First-principles data

* triclinic C<sub>15</sub>H<sub>11</sub>BrO (P-1, No. 2): r2SCAN + spin-orbit coupling energy separation of the spin-split valence bands 0.00 meV, spin-splitting coefficient α<sub>VB</sub> 0.00 eV Å, conduction-electron spin splitting 0.00 meV, k-linear conduction-band spin-splitting coefficient 0.00 eV Å
* rhombohedral Pu(BH<sub>4</sub>)<sub>2</sub> (R-3m, No. 166): DFT-r2SCAN avg. Bader vol. (Pu) 21.2 Å3, avg. Bader vol. (B) 3.3 Å3, avg. Bader vol. (H) 8.0 Å3
* tetragonal Y<sub>2</sub>Rh<sub>5</sub>SnSi<sub>2</sub> (P4/mbm, No. 127): DFT-r2SCAN ε<sub>2</sub>^inter(0.5 eV) 48, ε<sub>2</sub>^inter(0.75 eV) 26, ε<sub>2</sub>^inter(1 eV) 23, ε<sub>2</sub>^inter(1.25 eV) 19, ε<sub>2</sub>^inter(1.5 eV) 18, ε<sub>2</sub>^inter(2 eV) 15
* tetragonal TiFeRh<sub>2</sub> (P4/mmm, No. 123): DFT-r2SCAN CIE L* 81, a* value 2, color parameter b* -3, CIELAB chroma C* 4
* Ta4SiTe4 (Pbam): r2SCAN+rVV10 5d-projected electron count per Ta site in the occupied bands 4.1, barycentre of the filled part of the Ta 5d band referenced to the Fermi energy -2.52 eV, 3p-projected electron count per Si site in the occupied bands 2.7, 5s-projected electron count per Te site in the occupied bands 1.8, barycentre of the filled part of the Te 5s band referenced to the Fermi energy -11.24 eV, 5p-projected electron count per Te site in the occupied bands 4.3
* tetragonal Au<sub>4</sub>Be<sub>3</sub> (I4/mmm, No. 139): DFT-r2SCAN Au 5d partial density of states at the Fermi level per eV per Au atom 0.081
* Rb2CuGeCl5 (Cmc21): r2SCAN+rVV10 energy above hull (E<sub>hull</sub>) 59 meV per atom, cohesive energy 3.31 eV/atom, density ρ 3.35 g/cm3
* Sc4Ir5Al (P4/mmm): DFT-r2SCAN volume 15.9 Å3/atom
* monoclinic La<sub>8</sub>PtCu<sub>2</sub> (C2/m, No. 12): DFT-r2SCAN elastic constant C<sub>46</sub> 2.4 GPa
* Li2AgCrCl6 (R3): DFT-HSE06 calculated E<sub>g</sub> (direct) 3.25 eV
* tetragonal Sc<sub>4</sub>Rh<sub>5</sub>Zn (P4/mmm, No. 123): DFT-r2SCAN DOS at the Fermi level 0.25 per eV per atom
* tetragonal Ta<sub>4</sub>NiGa (P4/mcc, No. 124): DFT-r2SCAN (remark: metallic, and in good metals electrons carry most of the heat) Pugh's ratio B/G 1.61, longitudinal elastic wave velocity (v<sub>l</sub>) 5.17 km/s, sound velocity v<sub>T</sub> (shear mode) 3.01 km/s, v<sub>m</sub> 3.34 km/s, Debye characteristic temperature 394 K, κ<sub>min</sub> 0.98 W m-1 K-1